Calculated properties

Crystal & Theory & Remark & Segregation energy referenced to the identical defect in bulk Al$_{3}$Sc (negative values favor segregation) [eV] \\
\hline
diffusion of the interstitial H along the Σ11 (113)[1-10] symmetric tilt grain boundary in L12 Al3Sc & DFT (r2SCAN) & not checked against measurements & -0.81 \\